Within r²SCAN+rVV10, pyridine adsorbed on bare θ-TaN(0001), ending in Ta (coverage 1.12 per nm², intact) (remark: the surface is metastable, as it has a lower form) is found to have a shortest bond from adsorbate C to surface Ta of 2.37 Å, a shortest bond from adsorbate N to surface Ta of 2.12 Å, a largest change in C-C bond length on adsorption of 0.158 Å and a largest change in C-N bond length on adsorption of 0.153 Å.